Simulation summary

formula  system  functional  remark  result
pristine TiN (100) facet  surface Ti atom (bonded to 5 N, and to Xe of the adsorbate; 0.1 Å below the adsorbate-free surface's top heavy atom) beside reacted XeF2 (split into Xe (on Ti) and 2 × F (on Ti)), coverage 0.86 per nm²  PBEsol ΔSCF on r2SCAN+rVV10 geometries  its lab check passed, but had no case like this; its calibration, in a metal, may not carry over; other products may be lower  core-level Ti 2p3/2 binding energy (from the Fermi level, calibrated to one measured line) 454.81 eV
clean C54-TiSi2(001)  surface Ti atom (bonded to 8 Si, and to O of the adsorbate; level with the adsorbate-free surface's top heavy atom; one of 2 alike) beside intact adsorbed HCOOH, coverage 0.64 per nm²  r2SCAN ΔSCF on r2SCAN+rVV10 geometries  its lab check passed, but had no case like this; the thin slab distorts; the surface is metastable, as it has a lower form; its calibration, in a metal, may not carry over  core-level Ti 2p3/2 binding energy (from the Fermi level, calibrated to one measured line) 453.90 eV
amorphous HfO2 and amorphous SiO2 between TiN(001) electrodes with 1.7 more O per nm²  Ti atom (bonded to 1 O at 1.70 Å and 5 N at 2.13 to 2.47 Å; bonded to the added O; 0.3 Å outside the electrode's outer plane against the amorphous SiO2) at interstitial O (2.0 Å into the amorphous SiO2 from the electrode's outer plane) in a stack  LAK ΔSCF on r2SCAN geometries  atoms' shifts narrowly missed their lab check; one small model of the interface  core-level Ti 2p3/2 binding energy (from the Fermi level, calibrated to one measured line) 455.83 eV; core-level Ti 2p binding-energy shift (relative to the mean line inside the electrode without the defect) 0.83 eV
hydroxylated anatase TiO2(001) surface (4.7 terminal OH/nm²)  surface Ti atom (bonded to 5 O, and to N of the adsorbate; 1.4 Å below the adsorbate-free surface's top heavy atom) beside reacted Hf(NMe2)4 (turned into C8H25HfN4 (with H from the slab, on O and Ti)), coverage 0.78 per nm²  r2SCAN ΔSCF on r2SCAN+rVV10 geometries  its lab check passed, but had no case like this; the real surface's full reconstruction is left out; its calibration, in a metal, may not carry over; other products may be lower; less sure, as electrons probably drifted into a level that the hole pulls down; less sure for a transition metal in a compound  core-level Ti 2p3/2 binding energy (from the vacuum level of the adsorbate-free surface, calibrated to one measured line) 463.03 eV
amorphous Al2O3 between TiN(001) electrodes with 5.2 more O per nm²  Ti atom (bonded to 1 H at 1.98 Å and 5 N at 2.02 to 2.17 Å; bonded to the added H; in the electrode's outer plane) at H on O's site (1.8 Å into the amorphous Al2O3 from the electrode's outer plane) in a stack  LAK ΔSCF on r2SCAN geometries  atoms' shifts narrowly missed their lab check; one small model of the interface; the stack has a lower, rebuilt form  core-level Ti 2p3/2 binding energy (from the Fermi level, calibrated to one measured line) 455.35 eV; core-level Ti 2p binding-energy shift (relative to the mean line inside the electrode without the defect) 0.43 eV
TiN(001)/a-HfO2/TiN(001) stack  Ti atom (bonded to 4 N at 2.00 to 2.12 Å and 1 O at 2.17 Å; 2.3 Å from the defect's centre; in the electrode's outer plane) at an N vacancy (in the electrode's outer plane) in a stack  r2SCAN ΔSCF  atoms' shifts narrowly missed their lab check; one small model of the interface; the stack has a lower, rebuilt form  core-level Ti 2p3/2 binding energy (from the Fermi level, calibrated to one measured line) 454.94 eV; core-level Ti 2p binding-energy shift (relative to the mean line inside the electrode without the defect) -0.24 eV
orthorhombic Hf0.5Zr0.5O2 thin film between (111)-oriented TiN electrodes, with 5.6 additional oxygen atoms per square nanometer  Ti atom (bonded to 3 N at 2.08 to 2.12 Å, 1 H at 2.14 Å and 3 O at 2.20 to 2.44 Å; bonded to the added H; in the electrode's outer plane that the polarization points away from) at interstitial H (2.2 Å into the orthorhombic Hf0.5Zr0.5O2 from the electrode's outer plane that the polarization points away from) in a stack  LAK ΔSCF on r2SCAN geometries  atoms' shifts narrowly missed their lab check; one small model of the interface; the oxide has a head-to-head domain wall  core-level Ti 2p3/2 binding energy (from the Fermi level, calibrated to one measured line) 454.98 eV; core-level Ti 2p binding-energy shift (relative to the mean line inside the electrode without the defect) -0.04 eV